Computed values

When an O atom (neighbours In at 2.13 Å (which has 5 O), Ga at 2.17 Å (5 O), In at 2.21 Å (5 O), In at 2.25 Å (6 O); 2.35 Å from the defect) at an O vacancy (charge +2; the missing O was bonded to 3 In and 1 Zn; nearest metals In at 2.2 Å, In at 2.4 Å, Zn at 2.5 Å, In at 2.5 Å and Zn at 3.1 Å) in amorphous InGaZnO4 is calculated with r²SCAN (remark: not checked against measurements; a learned potential made the glass; without the cell's charged background, about 0.2 eV higher per unit of positive charge; with the core hole its sign may differ), the O 1s binding energy shift without final-state effects, relative to the O average in the defect-free film is 0.76 eV and the O 1s binding energy shift in the initial-state approximation, relative to the same atom without the defect is 0.94 eV.